1. TaPtGe [#11]: r2SCAN elastic Debye temperature 290.0 K